TiTaO4 (space group I41md) (gap: HSE06, wavelength: 589, thickness: 500) was studied in an independent-particle absorption spectrum (r2SCAN+U, shifted to HSE06's gap), where its theoretical blueshift of the optical absorption onset from the electronic band gap equals 0.36 eV, its refractive index at a wavelength of 589 nm equals 2.37 and its Δn at 589 nm equals 0.250.

Within an independent-particle absorption spectrum (r2SCAN+rVV10, shifted to HSE06's gap), Hg3ZnS4 (space group P-43m) (gap: HSE06, wavelength: 589, thickness: 500) is found to have a theoretical blueshift of the optical absorption onset from the electronic band gap of 0.01 eV, a refractive index at a wavelength of 589 nm of 2.80 and a Δn at 589 nm of 0.000.

HfV2O6 (space group Pbcn, orthorhombic) (gap: HSE06, wavelength: 589, thickness: 500) was studied in an independent-particle absorption spectrum (r2SCAN+U, shifted to HSE06's gap), where its theoretical blueshift of the optical absorption onset from the electronic band gap equals 0.21 eV, its refractive index at a wavelength of 589 nm equals 2.61 and its Δn at 589 nm equals 0.326.

Within an independent-particle absorption spectrum (r2SCAN+U, shifted to HSE06's gap), FeAlF5 (space group Immm, orthorhombic) (gap: HSE06, wavelength: 589, thickness: 500) is found to have a theoretical blueshift of the optical absorption onset from the electronic band gap of 2.50 eV, a refractive index at a wavelength of 589 nm of 1.44 and a Δn at 589 nm of 0.002.

Li2B2Se5 (space group Cmcm, orthorhombic) (gap: HSE06, wavelength: 589, thickness: 500) was studied in an independent-particle absorption spectrum (r2SCAN, shifted to HSE06's gap), where its theoretical blueshift of the optical absorption onset from the electronic band gap equals 0.35 eV, its refractive index at a wavelength of 589 nm equals 2.42 and its Δn at 589 nm equals 0.572.

calcium zinc oxysulfide (space group P6_3mc, hexagonal) (gap: HSE06, wavelength: 589, thickness: 500) was studied in an independent-particle absorption spectrum (r2SCAN, shifted to HSE06's gap), where its theoretical blueshift of the optical absorption onset from the electronic band gap equals 0.03 eV, its refractive index at a wavelength of 589 nm equals 2.15 and its Δn at 589 nm equals 0.113.